First-principles data

Q: What does PBE give for the point defect S_Te (next to 3 Bi) in a sheet of GeBi2Te4 (sublattice concentration 1/16) (remark: doubtful)?
A: The electron affinity is 4.47 eV.

Q: What does PET-OMat-S (machine-learned potential) give for the point defect Va_W^{×} (site 1 of 2) in ordered W0.75Mo0.25Si2 [P2/m] (24-atom cell, chemical potentials of the pure elements)?
A: The formation energy E_f is 3.58 eV.

Task: estimate the PBE result for IrO2 (iridium oxide) [P4_2/mnm].
Answer: density of states within about 0.2 eV of the Fermi energy 0.472 states/eV per atom

Task: estimate the PBEsol result for Al4InLu3O12 [R3].
Answer: E_f -3.11 eV per atom

Task: estimate the PET-OMat-S (machine-learned potential) result for a (110)-oriented HfTiCN surface [P4/mmm] (d_slab = 6.7 Å).
Answer: surface energy per unit area 1.40 J m-2

Task: estimate the PBEsol result for a (111)-oriented fluorite-type cobalt disilicide surface (d_slab = 18.4 Å).
Answer: average nearest-neighbor distance 2.291 Å, slab thickness d between the centres of the outermost atoms 16.73 Å and minimum interatomic distance 2.272 Å

Q: What does HSE06 give for the (11-20) surface of delafossite CuInO2 [R-3m] (8.4 Å film)?
A: The computed VBM–CBM gap is 1.34 eV.

Q: What does r2SCAN give for the point defect Va_Ni^{×} (site 2 of 2) in Ni4MgS8 [R-3m] (26-atom host supercell)?
A: The density of states within about 0.4 eV of the Fermi energy is 0.477 states/eV per atom.

Q: What does HSE03 give for an atomically thin sheet of MoSe2 (molybdenum diselenide)?
A: The electron affinity is 3.68 eV.

Q: What does PBE give for a (110)-oriented PdCoFe2 surface [P4/mmm] (d_slab = 7.6 Å)?
A: The net magnetic moment μ is 1.96 μB per atom.

Task: estimate the PBE result for the point defect Si_B in AlBAs2 [P-4m2] (Si doping level: 6.25%).
Answer: lattice constant a 3.714 Å, c 5.459 Å, average bond length at the dopant site (4 nearest neighbors) 2.432 Å and lattice volume change on a per-atom basis 1.563 %

Q: What does optB86b-vdW give for CuSrO2 [Cmcm]?
A: The density of states within about 0.2 eV of the Fermi energy is 0.177 states/eV per atom.

Task: estimate the PBEsol result for a (11-20)-oriented Al5N2P2As surface [R3m] (d_slab = 7.1 Å).
Answer: IP 5.27 eV

Task: estimate the LDA result for a (110)-oriented zinc-blende gallium antimonide surface (d_slab = 4.3 Å).
Answer: average nearest-neighbor distance 2.582 Å, slab thickness d between the centres of the outermost atoms 2.721 Å and minimum interatomic distance 2.582 Å

Q: What does PBEsol give for the (110) surface of MnFePtCo [P4mm] (8.0 Å film)?
A: The net magnetic moment μ is 2.14 μB per atom.

Q: What does r2SCAN+rVV10 give for an atomically thin sheet of CdI2-type nickel dioxide (1 layer thick)?
A: The IP is 8.77 eV.